Crystal & Space group & Functional & Remark & Result \\
\hline
hexagonal YAuPb & P6$_{3}$/mmc & SevenNet-0 (machine-learned potential) & doubtful: it relaxed to a cell whose proportions differ from the given one's by over 8%; without LO-TO splitting & highest phonon wavenumber at q = 0 (without LO–TO splitting) 143 cm^-1 \\
monoclinic TiVRh & P2/c & r2SCAN & - & volume 14.4 Å³/atom \\
cubic Ir$_{7}$Ni & Fm-3m & PET-OMat-S (machine-learned potential) & - & polycrystalline shear modulus in the Voigt-Reuss-Hill approximation 175.4 GPa; VRH Young's modulus 442.6 GPa; stiffness matrix element C11 491.3 GPa; stiffness matrix element C12 218.4 GPa; stiffness matrix element C44 207.5 GPa; ν (Hill average) 0.262 \\
hexagonal CaZnGe & P6$_{3}$/mmc & optB88-vdW & - & DOS within ~0.2 eV of E$_{F}$ 0.181 states/eV per atom \\